Relaxed structures from a DFT study of Ti on B's site at the perfect screw dislocation in BN (F-43m)

They can include metastable forms and reference structures, such as a clean host or a free molecule. Learned potentials proposed many of the starting structures, and made any amorphous part.

The defect in the perfect supercell (B287N288Ti, charge -1, net moment 2 μB), relaxed in r2SCAN:
576
Lattice="13.2641 -12.5055 0 13.2641 12.5055 0 0 0 10.2107" pbc="T T T"
N 13.262 -10.941 0.001
B 14.732 -10.424 0.001
N 14.729 -8.862 0.001
N 10.314 -8.847 0.001
B 11.787 -8.332 0
B 16.2 -8.345 0.001
N 7.367 -6.766 0
N 11.784 -6.771 0.001
N 16.189 -6.784 0.003
B 13.256 -6.253 0.001
B 17.658 -6.266 0.005
B 8.84 -6.247 0
N 8.84 -4.686 0
N 13.253 -4.691 0.001
N 17.617 -4.697 0.029
B 5.895 -4.165 -0.001
B 10.313 -4.166 0
B 14.725 -4.171 0.003
B 19.092 -4.2 0.002
N 5.895 -2.603 0
N 10.315 -2.605 0
N 14.732 -2.607 0.001
N 23.579 -2.601 0.006
B 2.947 -2.084 0
B 7.368 -2.082 0
B 11.79 -2.086 0
B 16.21 -2.087 0.001
B 20.636 -2.008 0.003
N 2.947 -0.522 0
N 7.369 -0.521 0
N 11.792 -0.525 0
N 16.21 -0.521 0.001
N 20.615 -0.453 0.029
N 25.058 -0.515 0.001
B -0.002 -0.001 0.001
B 4.42 0 0
B 8.843 0 0
B 13.266 -0.003 0
B 17.686 0.002 0.001
B 22.108 0.031 0.005
N 4.418 1.559 0
N 8.845 1.559 0
N 13.268 1.559 -0.001
N 17.685 1.569 0.001
N 22.107 1.588 0.003
B 5.894 2.083 0.001
B 10.321 2.08 -0.001
B 14.741 2.082 0
B 19.157 2.098 0.003
B 23.581 2.097 0.001
N 5.89 3.639 0.001
N 10.324 3.636 0.001
N 14.742 3.645 -0.001
N 19.157 3.659 0.001
B 7.369 4.17 0.001
B 11.795 4.163 0
B 16.214 4.169 0
B 20.631 4.178 0.001
N 7.364 5.727 0.006
N 11.801 5.723 0.002
N 16.216 5.732 -0.001
B 8.875 6.234 0.048
B 13.269 6.25 0
B 17.686 6.257 -0.001
N 13.276 7.812 0.001
N 17.688 7.819 -0.001
B 10.341 8.309 0.047
B 14.742 8.336 -0.001
N 14.74 9.899 0
B 11.786 10.419 0.001
N 8.983 7.711 0.23
B 12.524 -10.42 1.277
N 12.522 -8.857 1.277
N 16.942 -8.862 1.277
B 9.576 -8.33 1.277
B 13.994 -8.338 1.277
N 9.576 -6.768 1.277
N 13.989 -6.776 1.278
N 18.413 -6.78 1.277
B 11.048 -6.25 1.277
B 15.461 -6.256 1.28
B 6.631 -6.247 1.276
N 6.632 -4.685 1.276
N 11.047 -4.688 1.277
N 15.45 -4.692 1.286
N 19.893 -4.701 1.276
B 8.104 -4.165 1.276
B 12.521 -4.169 1.277
B 16.919 -4.174 1.287
B 21.405 -4.198 1.31
N 3.686 -2.604 1.276
N 8.105 -2.604 1.276
N 12.524 -2.607 1.277
N 16.941 -2.605 1.28
N 21.377 -2.6 1.274
B 5.158 -2.082 1.276
B 9.579 -2.083 1.276
B 14 -2.087 1.277
B 18.424 -2.087 1.274
B 22.843 -2.086 1.274
N 0.738 -0.52 1.277
N 5.158 -0.521 1.276
N 9.58 -0.523 1.276
N 14.001 -0.524 1.276
N 18.418 -0.514 1.28
N 22.844 -0.511 1.277
B 2.209 0 1.277
B 6.632 0 1.276
B 11.056 -0.004 1.276
B 15.476 -0.002 1.276
B 19.889 0.029 1.287
B 24.316 0.002 1.276
N 2.208 1.562 1.277
N 6.632 1.559 1.277
N 11.058 1.555 1.276
N 15.477 1.562 1.276
N 19.889 1.588 1.286
N 24.316 1.569 1.277
B 3.682 2.083 1.276
B 8.107 2.082 1.277
B 12.532 2.079 1.276
B 16.95 2.086 1.277
B 21.367 2.098 1.28
N 8.109 3.637 1.279
N 12.535 3.64 1.276
N 16.95 3.65 1.276
N 21.367 3.66 1.278
B 9.594 4.146 1.289
B 5.155 4.166 1.276
B 14.006 4.165 1.276
B 18.422 4.175 1.277
N 9.607 5.678 1.307
N 14.01 5.728 1.276
N 18.423 5.738 1.276
B 11.073 6.238 1.288
B 6.633 6.25 1.275
B 15.48 6.253 1.276
N 11.111 7.808 1.306
N 15.483 7.816 1.276
B 12.551 8.331 1.289
B 16.951 8.339 1.275
N 12.535 9.9 1.279
B 14.002 10.421 1.276
B 19.161 -4.175 2.549
B 20.637 -2.086 2.549
N 13.262 -10.942 2.553
B 14.735 -10.422 2.553
N 10.312 -8.853 2.553
N 14.733 -8.859 2.553
B 11.785 -8.336 2.553
B 16.208 -8.338 2.553
N 7.367 -6.767 2.553
N 11.783 -6.773 2.553
N 16.203 -6.777 2.554
B 13.256 -6.253 2.554
B 17.682 -6.255 2.553
B 8.839 -6.248 2.553
N 8.839 -4.686 2.553
N 13.253 -4.69 2.555
N 17.676 -4.693 2.555
B 5.896 -4.165 2.552
B 10.312 -4.167 2.553
B 14.726 -4.171 2.556
N 5.896 -2.603 2.552
N 10.314 -2.606 2.552
N 14.733 -2.607 2.554
N 19.16 -2.607 2.552
N 23.587 -2.607 2.555
B 2.949 -2.083 2.553
B 7.368 -2.082 2.552
B 11.789 -2.086 2.552
B 16.211 -2.085 2.554
N 2.948 -0.52 2.553
N 7.369 -0.522 2.553
N 11.792 -0.526 2.552
N 16.21 -0.521 2.554
N 20.631 -0.512 2.555
N 25.055 -0.52 2.553
B -0.002 -0.001 2.553
B 4.421 0.001 2.553
B 8.844 -0.002 2.553
B 13.266 -0.004 2.552
B 17.685 0 2.554
B 22.105 0.003 2.553
N 4.42 1.562 2.553
N 8.845 1.556 2.553
N 13.268 1.557 2.552
N 17.684 1.567 2.554
N 22.104 1.571 2.554
B 5.895 2.084 2.553
B 10.324 2.072 2.555
B 14.741 2.081 2.552
B 19.156 2.096 2.556
B 23.577 2.087 2.553
N 5.894 3.644 2.553
N 10.33 3.623 2.558
N 14.744 3.644 2.552
N 19.156 3.659 2.555
B 7.373 4.165 2.553
B 11.801 4.156 2.555
B 16.215 4.169 2.552
B 20.63 4.177 2.554
N 7.373 5.724 2.555
N 11.81 5.717 2.558
N 16.218 5.732 2.552
B 8.856 6.237 2.562
B 13.278 6.247 2.555
B 17.687 6.257 2.552
N 8.853 7.808 2.593
N 13.29 7.812 2.558
N 17.69 7.819 2.552
B 10.334 8.329 2.562
B 14.75 8.336 2.555
N 14.744 9.9 2.553
B 11.792 10.418 2.552
B 12.524 -10.421 3.829
N 12.522 -8.857 3.829
N 16.945 -8.86 3.829
B 9.576 -8.333 3.829
B 13.996 -8.338 3.829
N 9.575 -6.77 3.829
N 13.993 -6.775 3.829
N 18.42 -6.778 3.829
B 11.047 -6.251 3.829
B 15.469 -6.254 3.829
B 6.631 -6.247 3.829
N 6.632 -4.685 3.829
N 11.046 -4.689 3.829
N 15.466 -4.691 3.829
N 19.895 -4.694 3.83
B 8.104 -4.165 3.829
B 12.519 -4.169 3.829
B 16.946 -4.172 3.83
B 21.381 -4.177 3.825
N 3.688 -2.603 3.829
N 8.105 -2.604 3.829
N 12.523 -2.607 3.829
N 16.946 -2.606 3.83
N 21.372 -2.604 3.83
B 5.159 -2.082 3.829
B 9.579 -2.084 3.829
B 13.999 -2.086 3.829
B 18.425 -2.088 3.83
B 22.845 -2.088 3.829
N 0.738 -0.521 3.829
N 5.159 -0.52 3.829
N 9.581 -0.525 3.829
N 14 -0.523 3.829
N 18.421 -0.52 3.83
N 22.844 -0.518 3.829
B 2.21 0 3.829
B 6.632 0.001 3.829
B 11.057 -0.007 3.829
B 15.475 -0.002 3.829
B 19.897 0.002 3.829
B 24.316 -0.001 3.829
N 11.061 1.548 3.828
N 2.209 1.563 3.829
N 6.633 1.561 3.829
N 15.476 1.562 3.829
N 19.893 1.572 3.829
N 24.315 1.566 3.829
B 3.683 2.084 3.829
B 8.109 2.081 3.829
B 12.534 2.075 3.828
B 16.949 2.085 3.829
B 21.367 2.089 3.829
N 8.111 3.639 3.829
N 12.539 3.635 3.828
N 16.95 3.65 3.829
N 21.367 3.655 3.829
B 5.158 4.168 3.829
B 9.591 4.152 3.828
B 14.01 4.163 3.828
B 18.421 4.177 3.829
N 9.595 5.711 3.827
N 14.016 5.725 3.828
N 18.423 5.739 3.829
B 6.635 6.25 3.829
B 11.069 6.241 3.827
B 15.484 6.252 3.828
N 11.077 7.807 3.827
N 15.49 7.816 3.828
B 12.545 8.332 3.827
B 16.955 8.339 3.829
N 12.535 9.898 3.829
B 14.004 10.42 3.829
N 13.262 -10.942 5.105
B 14.735 -10.422 5.105
N 10.312 -8.854 5.105
N 14.733 -8.859 5.105
B 11.785 -8.336 5.105
B 16.208 -8.338 5.105
N 7.367 -6.767 5.104
N 11.783 -6.773 5.104
N 16.204 -6.777 5.105
B 13.256 -6.253 5.104
B 17.683 -6.255 5.106
B 8.839 -6.248 5.105
N 8.839 -4.686 5.105
N 13.253 -4.691 5.103
N 17.677 -4.693 5.104
B 5.896 -4.165 5.105
B 10.312 -4.167 5.105
B 14.726 -4.171 5.102
B 19.161 -4.174 5.111
N 5.896 -2.603 5.105
N 10.314 -2.606 5.105
N 14.733 -2.607 5.104
N 19.16 -2.607 5.109
N 23.587 -2.608 5.103
B 2.949 -2.083 5.105
B 7.368 -2.082 5.105
B 11.789 -2.086 5.105
B 16.211 -2.086 5.105
B 20.637 -2.086 5.111
N 2.948 -0.52 5.105
N 7.369 -0.522 5.105
N 11.792 -0.526 5.106
N 16.21 -0.521 5.105
N 20.631 -0.513 5.104
N 25.055 -0.52 5.105
B -0.002 -0.001 5.105
B 4.421 0.001 5.105
B 8.844 -0.002 5.105
B 13.266 -0.004 5.106
B 17.685 0 5.105
B 22.105 0.002 5.105
N 4.42 1.562 5.105
N 8.846 1.556 5.104
N 13.268 1.557 5.106
N 17.684 1.567 5.104
N 22.104 1.571 5.104
B 5.895 2.084 5.105
B 10.324 2.071 5.102
B 14.741 2.081 5.106
B 19.156 2.096 5.102
B 23.577 2.087 5.105
N 5.894 3.644 5.105
N 10.33 3.621 5.097
N 14.744 3.644 5.105
N 19.156 3.659 5.103
B 7.373 4.165 5.105
B 11.802 4.155 5.101
B 16.215 4.169 5.105
B 20.63 4.177 5.104
N 7.373 5.724 5.103
N 11.812 5.716 5.097
N 16.218 5.732 5.105
B 8.857 6.235 5.09
B 13.28 6.247 5.101
B 17.687 6.257 5.105
N 8.855 7.806 5.056
N 13.292 7.812 5.097
N 17.69 7.819 5.106
B 10.337 8.329 5.09
B 14.751 8.336 5.101
N 14.744 9.901 5.104
B 11.793 10.418 5.105
B 21.411 -4.201 6.334
N 9.609 5.672 6.345
N 11.118 7.807 6.345
B 12.524 -10.42 6.381
N 12.522 -8.857 6.381
N 16.943 -8.862 6.381
B 9.576 -8.33 6.38
B 13.994 -8.338 6.38
N 9.576 -6.768 6.381
N 13.989 -6.776 6.379
N 18.414 -6.78 6.381
B 11.048 -6.25 6.381
B 15.461 -6.256 6.378
B 6.631 -6.247 6.381
N 6.632 -4.685 6.382
N 11.047 -4.688 6.381
N 15.45 -4.692 6.373
N 19.896 -4.701 6.387
B 8.104 -4.165 6.381
B 12.521 -4.169 6.38
B 16.92 -4.174 6.372
N 3.686 -2.604 6.382
N 8.105 -2.604 6.382
N 12.524 -2.607 6.381
N 16.941 -2.605 6.38
N 21.378 -2.604 6.388
B 5.158 -2.082 6.381
B 9.579 -2.083 6.382
B 14 -2.087 6.381
B 18.424 -2.087 6.387
B 22.845 -2.087 6.386
N 0.739 -0.52 6.381
N 5.158 -0.521 6.381
N 9.58 -0.523 6.382
N 14.001 -0.524 6.382
N 18.419 -0.514 6.38
N 22.844 -0.512 6.381
B 2.209 0 6.381
B 6.632 0 6.381
B 11.056 -0.004 6.382
B 15.476 -0.002 6.382
B 19.89 0.029 6.371
B 24.316 0.001 6.382
N 2.208 1.562 6.381
N 6.632 1.559 6.381
N 11.058 1.555 6.382
N 15.477 1.562 6.382
N 19.889 1.588 6.372
N 24.316 1.569 6.381
B 3.682 2.083 6.381
B 8.107 2.081 6.381
B 12.532 2.079 6.382
B 16.95 2.086 6.381
B 21.367 2.098 6.378
N 8.109 3.637 6.379
N 12.535 3.639 6.38
N 16.95 3.65 6.381
N 21.367 3.66 6.379
B 9.595 4.143 6.366
B 5.156 4.166 6.382
B 14.007 4.165 6.381
B 18.422 4.176 6.38
N 14.011 5.728 6.38
N 18.423 5.738 6.381
B 6.634 6.25 6.386
B 11.076 6.236 6.365
B 15.48 6.253 6.381
N 15.483 7.816 6.381
B 12.555 8.331 6.365
B 16.951 8.339 6.382
N 12.536 9.9 6.379
B 14.002 10.421 6.381
N 9.007 7.697 7.401
N 17.618 -4.697 7.631
N 20.615 -0.453 7.629
B 8.884 6.222 7.604
B 10.357 8.304 7.604
N 13.262 -10.941 7.657
B 14.732 -10.424 7.657
N 14.729 -8.862 7.657
N 10.314 -8.847 7.657
B 11.787 -8.332 7.657
B 16.2 -8.345 7.657
N 7.367 -6.766 7.657
N 11.784 -6.771 7.657
N 16.189 -6.784 7.655
B 13.256 -6.253 7.657
B 17.658 -6.267 7.654
B 8.84 -6.247 7.657
N 8.84 -4.686 7.658
N 13.253 -4.691 7.657
B 5.895 -4.165 7.658
B 10.313 -4.166 7.658
B 14.725 -4.171 7.655
B 19.092 -4.198 7.666
N 5.895 -2.603 7.658
N 10.315 -2.605 7.658
N 14.732 -2.607 7.657
N 19.154 -2.602 7.667
N 23.579 -2.604 7.655
B 2.947 -2.084 7.658
B 7.368 -2.082 7.658
B 11.79 -2.086 7.658
B 16.21 -2.087 7.658
B 20.634 -2.006 7.664
N 2.947 -0.522 7.658
N 7.369 -0.521 7.658
N 11.792 -0.525 7.658
N 16.21 -0.521 7.658
N 25.058 -0.516 7.657
B -0.002 -0.001 7.657
B 4.42 0 7.657
B 8.843 0 7.658
B 13.266 -0.003 7.658
B 17.687 0.002 7.658
B 22.109 0.031 7.653
N 4.418 1.559 7.657
N 8.845 1.559 7.658
N 13.268 1.559 7.658
N 17.685 1.569 7.657
N 22.107 1.588 7.654
B 5.894 2.083 7.657
B 10.321 2.08 7.658
B 14.741 2.082 7.658
B 19.157 2.098 7.655
B 23.581 2.097 7.657
N 5.891 3.639 7.657
N 10.324 3.635 7.656
N 14.742 3.645 7.658
N 19.157 3.659 7.657
B 7.37 4.17 7.658
B 11.796 4.163 7.657
B 16.214 4.169 7.658
B 20.631 4.178 7.657
N 7.367 5.729 7.655
N 11.802 5.723 7.654
N 16.216 5.733 7.658
B 13.27 6.25 7.657
B 17.686 6.257 7.658
N 13.277 7.812 7.656
N 17.688 7.819 7.658
B 14.742 8.336 7.658
N 14.74 9.9 7.658
B 11.786 10.418 7.658
B 12.528 -10.413 8.934
N 12.524 -8.852 8.934
N 16.93 -8.877 8.934
B 9.577 -8.328 8.934
B 13.994 -8.337 8.934
N 9.576 -6.767 8.934
N 13.989 -6.775 8.934
N 18.371 -6.829 8.934
B 15.46 -6.258 8.934
B 19.828 -6.278 8.94
B 6.631 -6.247 8.934
B 11.049 -6.249 8.934
N 19.59 -4.804 8.942
N 6.632 -4.685 8.934
N 11.048 -4.688 8.934
N 15.451 -4.694 8.934
B 8.104 -4.165 8.934
B 12.521 -4.169 8.934
B 16.919 -4.175 8.935
Ti 21.353 -4.142 8.892
N 3.686 -2.604 8.934
N 8.105 -2.603 8.934
N 12.524 -2.607 8.934
N 16.939 -2.607 8.935
N 21.371 -2.267 8.94
B 5.158 -2.082 8.934
B 9.579 -2.083 8.934
B 14 -2.087 8.934
B 18.424 -2.086 8.936
B 22.844 -2.009 8.94
N 0.735 -0.523 8.934
N 5.158 -0.521 8.934
N 9.58 -0.523 8.934
N 14.001 -0.524 8.934
N 18.42 -0.512 8.935
N 22.877 -0.454 8.934
B 2.206 -0.003 8.934
B 6.632 0.001 8.934
B 11.055 -0.003 8.934
B 15.477 -0.002 8.935
B 19.89 0.031 8.935
B 24.328 0.028 8.934
N 2.204 1.557 8.934
N 6.632 1.561 8.934
N 11.057 1.556 8.934
N 15.477 1.563 8.934
N 19.891 1.588 8.934
N 24.326 1.586 8.934
B 3.675 2.076 8.934
B 8.107 2.086 8.934
B 12.531 2.081 8.934
B 16.95 2.086 8.934
B 21.368 2.101 8.934
N 8.108 3.645 8.934
N 12.533 3.642 8.934
N 16.95 3.65 8.934
N 21.368 3.661 8.934
B 5.135 4.146 8.934
B 9.585 4.168 8.934
B 14.005 4.166 8.934
B 18.422 4.176 8.934
N 9.593 5.725 8.933
N 14.008 5.728 8.934
N 18.423 5.738 8.934
B 11.057 6.248 8.934
B 15.478 6.253 8.934
N 11.062 7.803 8.933
N 15.481 7.816 8.934
B 12.527 8.331 8.934
B 16.95 8.339 8.934
N 12.527 9.898 8.934
B 13.998 10.419 8.934
N 19.155 -2.603 10.206
